Simulation summary

ZrNi6Al in P4/mmm (-1.5% biaxial strain parallel to (110)) was studied in MACE-MPA-0 (machine-learned potential), where its lowest optical phonon at the zone centre (negative if imaginary) equals 126.6 cm⁻¹.
Co2Zn2Ge in P-3m1 was studied in HSE12, where its lowest optical phonon at the zone centre (negative if imaginary) equals -120.3 cm⁻¹.
Within PET-OMat-S (machine-learned potential), tetragonal YSi2 (uniaxially strained by +3% along [100], zero transverse strain) is found to have a lowest optical phonon at the zone centre (negative if imaginary) of 81.87 cm⁻¹.
Within HSE06+D3(BJ), CS2 in R-3c (P = 2 GPa) is found to have a lowest optical phonon at the zone centre (negative if imaginary) of 21.27 cm⁻¹.
Within HSE06 hybrid DFT, Al3PAsSb in Cm is found to have a lowest optical phonon at the zone centre (negative if imaginary) of 54.66 cm⁻¹.
Cd2Sc3InO8 in R-3m (-2.4% biaxial strain parallel to (0001)) was studied in r2SCAN meta-GGA, where its lowest optical phonon at the zone centre (negative if imaginary) equals 105.9 cm⁻¹, its mean electronic relative permittivity equals 4.196, its long-wavelength refractive index (mean over directions) equals 2.048 and its birefringence (extraordinary less ordinary index) equals 0.049.
Within DFT (PBEsol), BaAgGa3 in I4mm (+1.6% biaxial strain parallel to (001)) is found to have a lowest optical phonon at the zone centre (negative if imaginary) of 62.36 cm⁻¹.
Within optPBE-vdW, In5NSb4 in I-4 is found to have a lowest optical phonon at the zone centre (negative if imaginary) of 40.11 cm⁻¹.
Within PET-OMat-S (machine-learned potential), LaOsSi3 in I4mm is found to have a lowest optical phonon at the zone centre (negative if imaginary) of 111.8 cm⁻¹.
CaClI in C2/m (P = 0.5 GPa) was studied in rVV10, where its lowest optical phonon at the zone centre (negative if imaginary) equals 40.76 cm⁻¹.
Mg2Ga2S5 in P-3m1 was studied in r2SCAN+D3(BJ), where its lowest optical phonon at the zone centre (negative if imaginary) equals 42.30 cm⁻¹.
Within r2SCAN meta-GGA, LiNi7 in Fm-3m (same cell size and shape as PtNi7) is found to have a lowest optical phonon at the zone centre (negative if imaginary) of 124.7 cm⁻¹.
Within r2SCAN meta-GGA, Sc2Ti4O11 in C2/m is found to have a lowest optical phonon at the zone centre (negative if imaginary) of 105.1 cm⁻¹.
ordered In0.6Ga0.2Al0.2Sb in R3m was studied in DFT (PBEsol), where its lowest optical phonon at the zone centre (negative if imaginary) equals 26.57 cm⁻¹.
K3CuC4N4 in R3c was studied in r2SCAN meta-GGA, where its lowest optical phonon at the zone centre (negative if imaginary) equals 47.96 cm⁻¹, its mean electronic relative permittivity equals 2.487, its long-wavelength refractive index (mean over directions) equals 1.577 and its birefringence (extraordinary less ordinary index) equals -0.009. In experiments on it, the refractive index is 1.5215 (at 589 nm, 298 K).
Within PET-MAD-S 1.6 (machine-learned potential), SrCd3O4 in Pm-3m (on the lattice of Cd3HgO4) is found to have a lowest optical phonon at the zone centre (negative if imaginary) of 98.60 cm⁻¹.